crystal & system & method & remark & length of the new Cl-Si bond in the product [Å] \\
\hline
amorphous SiO2 with 4.1 F per nm² & reaction F* + HfCl4 → Cl* + HfFCl3, 1.45 nm² cell & r2SCAN+rVV10 & one patch of a glass that a learned potential made; the slab has a lower form & 2.00 \\